Y₅PtZn₄ (P4/mmm)
functional: AM05
density of states within about 0.2 eV of the Fermi level: 0.867 states/eV per atom

BaMn2As2O (P4/mmm), neutral Mn vacancy, 24-atom cell, from the pure elements
functional: PBEsol
formation energy: 0.47 eV

TiRuAgAl (I4̄m2), (100) slab, 7.5 Å film
functional: r²SCAN
mean distance to the nearest neighbour: 2.539 Å
distance between the film's outermost nuclei: 6.048 Å
shortest distance between two atoms: 2.407 Å

Nb₅Se₄ (I4/m), calcium on the niobium site (12-fold site), 1 in 15
functional: PBEsol
density of states within about 0.4 eV of the Fermi level: 0.583 states/eV per atom

Ba₆PN₂ (C2/m)
functional: r²SCAN
volume: 40.4 Å³/atom

CsNiF₃ (cesium nickel fluoride) (R3m), manganese on the nickel site (site 1 of 2), 1 in 6
functional: DD-r²SCANH
theoretical widest gap near the Fermi level: 7.791 eV
theoretical gap between filled and empty levels: 7.791 eV
net spin moment of the cell: 7 μB
largest spin moment on one atom: 4.473 μB

Sc₂Al₃Ge₂, slab model of the (100) surface, about 10 Å thick (on the ordered crystal's own axes)
functional: PBEsol
work function: 4.01 eV

Ca₂Au₆Sb, slab model of the (101̄0) surface, about 11 Å thick (on the ordered crystal's own axes)
functional: HSE12s
density of states within about 0.2 eV of the Fermi level: 0.290 states/eV per atom

ScHfGa₆ (P4/mmm), neutral vacant gallium site (next to 8 Ga and 4 Sc), 32-atom cell, from the pure elements
functional: MACE-MPA-0 (machine-learned potential)
formation energy: 0.81 eV

ScAgAs₂ (P4/nmm), (101) slab, 10.7 Å film
functional: HSEsol
theoretical band gap: 0.00 eV

HfNiSi₂ (P4/nmm), cobalt on the nickel site, 1 in 8
functional: PBEsol
density of states within about 0.4 eV of the Fermi level: 0.586 states/eV per atom
spin polarisation near the Fermi level: 0.45 %
net spin moment of the cell: 0.718 μB
largest spin moment on one atom: 0.309 μB

CaCrNiAs₂ (I4̄m2), tungsten on the chromium site, 1 in 5
functional: r²SCAN+rVV10
remark: doubtful
density of states within about 0.4 eV of the Fermi level: 0.384 states/eV per atom
spin polarisation near the Fermi level: 64.93 %
net spin moment of the cell: 10 μB
largest spin moment on one atom: 2.916 μB